Simulation summary

amorphous InGaZnO4, In atom (with a share of the trapped electrons; neighbours O at 2.10, 2.13 and 2.14 Å; nearest metal In at 2.79 Å; 2.74 Å from the defect) at interstitial H (charge -1; as a hydroxyl; nearest metals Zn at 2.4 Å, Ga at 2.5 Å, Ga at 2.5 Å, In at 2.7 Å and Zn at 3.2 Å) | LAK ΔSCF on r²SCAN geometries (remark: not checked against measurements; a learned potential made the glass; metals trap two of the electrons, and in HSE06 such forms are almost never as stable as charge +1; includes a lasting rearrangement of the glass; without the cell's charged background, about 0.2 eV higher per unit of positive charge) | In 3d chemical shift in binding energy, referenced to the average of all In sites in the defect-free film -0.30 eV